Computed values

| formula | space group | case | theory | remark | substitution energy [eV] |
|---|---|---|---|---|---|
| Hf-Ir-Au compound Hf3Ir2Au3 | P-62m | lithium substituting for gold (Li(Au)), sublattice concentration 1/9 | r2SCAN meta-GGA | - | 0.40 |
| 2H-niobium disulfide | P63/mmc | palladium substituting for niobium (Pd(Nb)), sublattice concentration 1/8 | r²SCAN+D3(BJ) | - | 3.17 |
| Cs2PtCl4 (cesium tetrachloroplatinate) | P4/mmm | gallium substituting for platinum (Ga(Pt)), sublattice concentration 1/4 | r2SCAN meta-GGA | - | -0.25 |
| Ga5AlN3As3 | P3m1 | tin substituting for gallium (Sn(Ga)) (site 5 of 5), sublattice concentration 1/15 | MACE-MPA-0 (machine-learned potential) | - | 1.13 |
| hafnium rhodium antimonide (HfRh6Sb) | P4/mmm | silver substituting for rhodium (Ag(Rh)) (site 2 of 2), sublattice concentration 1/24 | r²SCAN+SOC | doubtful: it includes the strain energy of another functional's geometry | 1.06 |
| BaB2GeO6 | R-3 | phosphorus substituting for oxygen (P(O)), sublattice concentration 1/24 | SevenNet-0 (machine-learned potential) | - | 5.83 |
| ScSe (scandium monoselenide) | P63/mmc | iodine substituting for selenium (I(Se)) (site 1 of 2), sublattice concentration 1/16 | GGA-PBEsol | - | 2.48 |
| alpha-magnesium sesquicarbide | - | nickel substituting for carbon (Ni(C)) (2-fold site), sublattice concentration 1/24 | N12 | - | 3.93 |
| titanium iron antimonide (Ti2Fe3Sb2) | R3m | bismuth substituting for antimony (Bi(Sb)) (13-fold site), sublattice concentration 1/8 | HSE06 hybrid DFT | - | 1.72 |
| cadmium zinc oxide (CdZnO2) | R3m | selenium substituting for oxygen (Se(O)) (next to 3 Cd and 1 Zn), sublattice concentration 1/16 | DFT-LDA | doubtful: it includes the strain energy of another functional's geometry | 2.97 |
| Sc-Rh compound ScRh4 | C2/m | lanthanum substituting for scandium (La(Sc)), sublattice concentration 1/6 | AM05 | doubtful: it includes the strain energy of another functional's geometry | 1.65 |
| BaCd2 | Imma | Sr substituting for Ba, 1 in 8 | r²SCAN+SOC | doubtful: it includes the strain energy of another functional's geometry | 0.04 |
| La-Pt-Zn compound LaPt4Zn | F-43m | nickel substituting for platinum (Ni(Pt)), sublattice concentration 1/16 | MACE-MPA-0 (machine-learned potential) | - | 0.26 |
| Ag-Cu-In compound AgCu8In3 | P3m1 | tin substituting for indium (Sn(In)) (next to 3 Ag, 12 Cu and 1 In), sublattice concentration 1/9 | GGA-PBEsol | - | 0.05 |
| Cr-Co-Ga compound CrCo2Ga | Fm-3m | zinc substituting for gallium (Zn(Ga)), sublattice concentration 1/8 | GGA-PBEsol | - | 0.81 |
| Ti-Ir-Au compound TiIrAu | C2/m | silver substituting for iridium (Ag(Ir)), sublattice concentration 1/12 | HSE06 hybrid DFT | - | 1.03 |